First-principles data

formula  space group  system  method  remark  result
InGaZnO4 quenched into the amorphous state at 3 K ps⁻¹  -  In atom (neighbours O at 2.07, 2.10, 2.11, 2.16 and 2.17 Å; nearest metal Zn at 3.01 Å; 4.92 Å from the defect) at an O vacancy (charge +1; the missing O was bonded to 2 In and 1 Ga; nearest metals Ga at 1.7 Å, In at 1.9 Å, In at 2.4 Å, Zn at 3.2 Å and Zn at 3.3 Å)  LAK on r²SCAN geometries  a learned potential made the glass; this form is never the stable one in HSE06  s-orbital spin population in the atom's PAW sphere 0.001 electrons; p contribution to the atom's net spin in its projector augmented-wave (PAW) sphere 0.003 electrons; d spin density integrated over the atom's PAW sphere 0.002 electrons
gaseous In(CF3)3  -  name: tris(trifluoromethyl)indium  B2GP-PLYP-D3(BJ)//ωB97X-D3(BJ)  not checked against measurements  vertical ionization potential 11.13 eV; ionization energy (adiabatic) 9.69 eV; vertical electron affinity 1.42 eV; AEA 2.43 eV; negative-ion vertical detachment energy 3.50 eV
amorphous WO3 slab with a surface OH density of 4.1 per nm², modeling the native oxide on tungsten  -  reaction O-[C3H9Si]* + Ru(EtCp)2 → O-Ru(EtCp)* + [C3H9Si]EtCp (Ru(EtCp)2 = bis(ethylcyclopentadienyl)ruthenium) at a full inhibitor layer of (dimethylamino)trimethylsilane (bound by SiMe3(NMe2) + H* → SiC3H9* + C2H7N; 2.7 per nm²), less one molecule per cell,, in-plane cell area 1.46 nm², pressure of the gas 10 Pa  transition-state theory on optB88-vdW//r²SCAN+rVV10  not checked against measurements; from a constrained structure, not a true saddle; one patch of a glass that a learned potential made; with estimated vibrations  log k (base 10, k in s⁻¹) for the surface reaction from the adsorbed state at 250 °C -41.8
m-Hf0.5Zr0.5O2 (-111) slab in vacuum (P21/c, 5 cation layers)  -  cations ordered in alternating Hf and Zr planes, 4 HF per surface, in-plane cell area 44 Å²  one-shot HSE06 on r²SCAN+rVV10 orbitals and geometries  not checked against measurements  surface energy σ (mean of both faces, relative to the crystal and free HF at 0 K) -0.94 J/m2; energy above the monoclinic bulk (space group P21/c), with HF referenced to the free molecule at 0 K -257.9 meV per cation; [E(slab + n HF) − E(bare slab) − n E(HF)]/n -1.387 eV
Fe  Im-3m  cleavage through a sheet of Cu on Fe sites in the (110) plane, 4.55 Cu per nm² or 1 per 4 primitive cells of the plane, neutral cell, cut between atomic planes 1.97 Å apart, with Cu in the crystal before cleaving  DFT-PBEsol  -  Bader charge on Cu -0.24 e; minimum Cu-Fe distance 2.415 Å; local magnetic moment on Cu 0.10 μB; sheet-normal dilatation 0.03 Å
(102)[010] symmetric tilt GB in C11b-structure WSi2  -  -  PBEsol + spin-orbit coupling + Landauer transport  the same calculation in r2SCAN missed its lab check on pure metals' clean boundaries; a lower structure may exist; sensitive to the cell, as the crystal has few channels  specific resistance (resistance × area) 8.49 fΩ m²; mean probability of electron backscattering at the interface 58.0 %; area-normalized Landauer conductance 0.06832 ×10¹⁵ S/m²
a single C adatom on bare GaN(10-10)  -  -  transition-state theory on HSE06//r²SCAN+rVV10 with r²SCAN+rVV10's prefactor  the same calculation in r2SCAN+rVV10 missed its lab check on barriers; the adatom is metastable, as it's lower once it enters or rearranges the surface  Γ_hop per path in the second easiest direction at 25 °C 2.2e-39 s⁻¹; Γ_hop per path in the second easiest direction at 100 °C 4.7e-29 s⁻¹; Γ_hop per path in the second easiest direction at 250 °C 3e-17 s⁻¹; Γ_hop per path in the second easiest direction at 400 °C 1.1e-10 s⁻¹
a free-standing (001) film of 7 cation layers cut from θ (C2/m) Al2O3  -  indexed on a 11.8 × 2.9 × 5.6 Å cell, bare  HSE06 on r²SCAN+rVV10 geometries  not checked against measurements; the k-mesh can miss a band edge  electron affinity (EA) from the bulk conduction band minimum, higher-vacuum-level face 4.41 eV; E_ea relative to the bulk conduction-band edge (face with the lower vacuum energy) 2.60 eV
amorphous Si3N4 with 4.3 NH2 and 4.3 NH per nm²  -  reaction N-H* + MoCl5 → N-MoCl4* + HCl at a full inhibitor layer of pivalic acid (bound by tBuCOOH + NH2* → C5H9O2* + NH3; 3.4 per nm²), less one molecule per cell,, 1.16 nm² cell  HSE06-D3(BJ)//r²SCAN+rVV10  not checked against measurements; its edge-sharing tetrahedra may be unusually reactive; one patch of a glass that a learned potential made; the slab has a lower form  overall energy change of reaction from isolated reactants to isolated products -0.17 eV
bare TiN(100)  -  reaction Ru(chd)(CO)3 → Ru(chd)(CO)2* + CO* (Ru(chd)(CO)3 = tricarbonyl(1,3-cyclohexadiene)ruthenium) at a full inhibitor layer of acetic acid (bound by AcOH → C2H3O2* + ½ H2; 5.6 per nm²), less one molecule per cell,, 1.78 nm² cell  rev-vdW-DF2//r²SCAN+rVV10  not checked against measurements; from a constrained structure, not a true saddle  transition-state energy referenced to the reactants at infinite separation 0.53 eV; activation barrier relative to the adsorbed state 1.55 eV; change in transition-state energy on inhibition, inhibited minus uninhibited, most favourable site on each surface 1.00 eV
amorphous HfO2 with 6.7 OH per nm²  -  reaction [C2H3O2]* + HfCp2Me2 → Me* + [C2H3O2]Hf(C5H5)2Me* (HfCp2Me2 = bis(cyclopentadienyl)dimethylhafnium) at a full inhibitor layer of acetic acid (bound by AcOH + OH* → C2H3O2* + H2O; 6.7 per nm²), less one molecule per cell,, 1.19 nm² cell  r²SCAN+rVV10  not checked against measurements; one patch of a glass that a learned potential made  energy change of reaction from isolated reactants to adsorbed products 0.53 eV
gaseous InEt2  -  name: diethylindium  ωB97X-D3(BJ)  -  center-to-ligand In-C separation 2.197 Å; bond angle ∠(C–In–C) 116 degrees
amorphous In2O3  -  O atom (neighbours In at 2.05 Å (which has 5 O), In at 2.09 Å (5 O), In at 2.17 Å (5 O); 2.78 Å from the defect) at an O vacancy (charge +2; the missing O was bonded to 4 In; nearest metals In at 2.1 Å, In at 2.2 Å, In at 2.9 Å, In at 3.0 Å and In at 3.9 Å)  HSE06 ΔSCF on r²SCAN geometries  not checked against measurements; a learned potential made the glass; without the cell's charged background, about 0.2 eV higher per unit of positive charge  XPS chemical shift ΔE_b of the O 1s level relative to its mean in the defect-free film 0.57 eV
freestanding (001)-oriented tetragonal ZrO2 (P42/nmc) thin film with a thickness of 6 cation layers  -  3.6 × 3.6 × 5.2 Å cell setting, surface peroxide formed by adding 1 O per face per 26 Å² cell  r²SCAN+rVV10  not checked against measurements  interlayer relaxation between cation layers 1 and 2 relative to the bulk (numbered from the surface, averaged over both faces) -0.1 %; interlayer relaxation between cation layers 2 and 3 relative to the bulk (numbered from the surface, averaged over both faces) 0.4 %; interlayer relaxation between cation layers 3 and 4 relative to the bulk (numbered from the surface, averaged over both faces) 0.2 %
adsorbate-free Rh (111) facet  -  C atom (bonded to 3 H and N; one of 6 alike) of intact adsorbed HfCp(NMe2)3, coverage = 1.01/nm2  RPBE ΔSCF on r²SCAN+rVV10 geometries  its lab check passed, but had no case like this  E_B(C 1s) (E_F = 0, calibrated to one experimental line) 285.40 eV
bare Si(100) in the p(2×2) buckled-dimer reconstruction  -  C atom (bonded to H and 2 C, and to Si of the surface; one of 2 alike) of intact adsorbed pyrrole, coverage = 0.85/nm2  r²SCAN ΔSCF on r²SCAN+rVV10 geometries  not checked against measurements  core-level C 1s binding-energy shift (relative to C bonded to H and 2 C in gaseous pyrrole) -0.79 eV; initial-state part of the C 1s shift (relative to C bonded to H and 2 C in gaseous pyrrole) 1.85 eV; final-state (screening) part of the C 1s shift (relative to C bonded to H and 2 C in gaseous pyrrole) -2.64 eV
Al2Ca  Fd-3m  -  PBEsol + defect scattering theory  not checked against measurements  ρ_0 per at.% excess Al (dilute limit, Al_Ca antisites) 6.06 μΩ·cm
bare (0001) face of ruthenium  -  reaction TiCl4 → TiCl3* + Cl* at a full inhibitor layer of acetylacetone (enol) (bound by Hacac → C5H7O2* + ½ H2; 2.5 per nm²), in-plane cell area 1.57 nm², pressure of the gas 10 Pa  transition-state theory on rev-vdW-DF2//r²SCAN+rVV10  not checked against measurements; from a constrained structure, not a true saddle; other bonds change too; the inhibitors move aside, over an unknown barrier; the product can fall back, so it assumes a further step that takes 1 s; the top may be a constrained point on the way into the layer; with estimated vibrations  log10(net TOF / s⁻¹) at 150 °C, without competing reactions -2.3; log10(net TOF / s⁻¹) at 250 °C, without competing reactions -4.3; log10(net TOF / s⁻¹) at 350 °C, without competing reactions -5.6
the gas-phase dissociative electron attachment e⁻ + SiOFBr → SiFBr⁻ + O  -  -  r²SCAN-D4//ωB97X-D3(BJ)  not checked against measurements  reaction threshold energy from thermochemistry at 0 K 4.47 eV
methylated amorphous SiO2 (a model of SiOCH), with 2.8 Si-CH3 and 1.4 OH per nm², carrying the product of O-H* + RuCpEt(CO)2 → O-RuEt(CO)2* + CpH  -  reaction RuEt(CO)2* + H2 → RuH(CO)2* + C2H6, in-plane cell area 1.45 nm², pressure of the gas 10 Pa  transition-state theory on ωB97M-V//r²SCAN+rVV10  not checked against measurements; one patch of a glass that a learned potential made; the adsorbed molecule has a nearly broken bond; the slab may have a lower form  Arrhenius activation energy of the reaction from the adsorbed state at 250 °C 0.10 eV; log k (base 10, k in s⁻¹) for the surface reaction from the adsorbed state at 250 °C 11.4
gaseous Ga(NH2)2  -  name: diamidogallium  ωB97M-V without VV10//ωB97X-D3(BJ)  -  net dipole moment 0.02 D
Si + Ca system (two neutral atoms in free space)  -  pair energy minus the sum of the isolated-atom energies, lowest state found  scalar-relativistic MP2  not checked against measurements  two-body interaction energy at 1.6 Å separation 7.478 eV; two-body interaction energy at 1.8 Å separation 3.870 eV; two-body interaction energy at 2 Å separation 2.048 eV; two-body interaction energy at 2.2 Å separation 0.305 eV; two-body interaction energy at 2.4 Å separation -0.730 eV
GaN (P63mc) with S on 1.39% of the N sites (6.1×10²⁰ cm⁻³)  -  periodic array of neutral dopants, at the undoped r2SCAN lattice, no spin-orbit coupling  TASK on r²SCAN geometries  the same calculation in HSE06 missed its lab check  ΔE_BM (pristine host, rigid-band model, equal electron density) 1.070 eV; Drude effective mass of the dopant-free host with as many conduction electrons, modelled with rigid bands 0.363 m_0; unscreened plasma energy E_p for an equal density of conduction electrons in the frozen band structure of the undoped crystal 1.52 eV
amorphous Ga-Zn mixed oxide with a molar Ga-to-Zn ratio of 1:5  -  Zn atom (bonded to 4 O at 1.88 to 2.09 Å), pristine structure from quench run 1  HSE06 on r²SCAN geometries  such values missed their lab check; a learned potential made the glass  ⁶⁷Zn C_Q -25.8 MHz
Cu2O(100) with 5.6 bridging OH per nm² (a model of copper's native oxide)  -  reaction Mo(CO)6 → Mo(CO)5* + CO, 1.43 nm² cell  r²SCAN+rVV10  not checked against measurements  energy change of reaction from isolated reactants to adsorbed products -0.34 eV; overall energy change of reaction from isolated reactants to isolated products 0.19 eV; product desorption energy 0.52 eV
CHCHCHCHCH* → CHCHCCHCH* + H* on the Si-terminated NiSi2(111) surface  -  -  harmonic transition-state theory on rev-vdW-DF2  this method missed its lab check on barriers  log10 of the rate constant of the forward reaction in s⁻¹ at 200 °C 3.8; log10 of the rate constant of the forward reaction in s⁻¹ at 300 °C 5.4; log10 of the rate constant of the forward reaction in s⁻¹ at 400 °C 6.6; lg(k_rev/s⁻¹) at 300 °C, site-normalised, unit coverages 3.0
Ba-doped monoclinic HfO2 (P21/c) with Ba on 3.12% of cation sites and charge-compensating vacancies on 1.56% of O sites  -  lattice-matched to the polar phase's (111) plane under +1% biaxial strain, own minimum-energy orientation, cation disorder from a single Hf31BaO63 SQS  DFT-r2SCAN  not checked against measurements  direction-averaged clamped-strain static permittivity 18.9; static ε^S_33 in the film frame, long axis at ~55° and twofold axis at ~55° to the film normal, normal within the obtuse monoclinic angle 20.8; ε_∞ (mean) 4.69; lowest principal static κ at fixed strain 16.0; intermediate principal static κ at fixed strain 19.7; highest principal static k value at fixed strain 20.9
Ge(100)-(2×1)-H phase with all dimers doubly occupied as H–Ge–Ge–H  -  band of the bend of GeH bonded to three Ge (6 modes per cell) at the reacting site after the step Ge-H* + Hf(NMe2)4 → Ge-Hf(NMe2)3* + HNMe2, supercell cross-section 1.3 nm²  DFT-PBEsol  not checked against measurements; the product may have lower forms; rough, from few k-points  infrared intensity per cell, sum of the two in-plane polarizations 3200 km/mol
Mo  Im-3m  unsupported (111) film with a thickness of 1.82 nm, made, 20 monolayers, 300 K, transport along [10-1]  DFT-r2SCAN  not checked against measurements  ballistic conductance per unit width 9.17 G₀/nm; conductance per unit cross-section in the ballistic limit 0.390 ×10¹⁵ S/m²; conductance per unit cross section relative to bulk in the ballistic limit 0.339; conductivity relative to bulk at the same constant relaxation time 0.139
amorphous In-Zn oxide (In:Zn = 1:2)  -  O atom (neighbours Zn at 2.07 Å (which has 4 O), In at 2.08 Å (5 O), In at 2.11 Å (6 O), Zn at 2.21 Å (5 O); 2.52 Å from the defect) at interstitial H (charge 0; as H on metal; nearest metals Zn at 1.7 Å, Zn at 1.8 Å, Zn at 2.9 Å, In at 3.1 Å and Zn at 3.2 Å)  DFT-r2SCAN  a learned potential made the glass; this form is never the stable one in HSE06  Fermi contact coupling A_iso of ¹⁷O -36.3 MHz; principal ¹⁷O hyperfine coupling constant of smallest magnitude -20.1 MHz; intermediate-magnitude principal value of the ¹⁷O hyperfine tensor -20.2 MHz; largest-magnitude principal component of the oxygen-17 hyperfine interaction -68.4 MHz
gaseous GeF4(NMe3)  -  name: tetrafluoro(trimethylamine)germanium  ωB97X-D3(BJ)  -  Hirshfeld charge of the germanium atom 0.62 e; lowest net atomic charge on F from Hirshfeld population analysis -0.26 e; Hirshfeld charge of the most positive fluorine atom -0.23 e; Hirshfeld charge on the trimethylamine ligand 0.32 e
surface reaction Ir(cyclo[C(CH2)CHCHCHCH])(cod)(ads) → Ir(cod)(ads) + cyclo[C(CH2)CHCHCHCH](ads) on Ir(211)  -  cod: 1,5-cyclooctadiene  harmonic transition-state theory on rev-vdW-DF2  this method missed its lab check on barriers  log10 of the rate constant of the forward reaction in s⁻¹ at 200 °C 9.6; log10 of the rate constant of the forward reaction in s⁻¹ at 300 °C 10.2; log10 of the rate constant of the forward reaction in s⁻¹ at 400 °C 10.7; lg(k_rev/s⁻¹) at 300 °C, site-normalised, unit coverages -0.3